Computed values

Task: estimate the LDA result for a 2D form of arsenic telluride.
Answer: E_vac − E_VBM 4.90 eV

Task: estimate the PBE0@PBE result for InLiP2O6 (C2).
Answer: calculated direct band gap 4.846 eV

Q: What does PET-MAD-S 1.6 (machine-learned potential) give for LiCrRu2 (Fm-3m) (+1% isotropic strain within the (001) plane) (remark: without LO-TO splitting)?
A: The highest Γ-point phonon frequency is 504 cm⁻¹.

Task: estimate the PBEsol result for GaB12C2 (R-3m).
Answer: volume 7.8 Å³/atom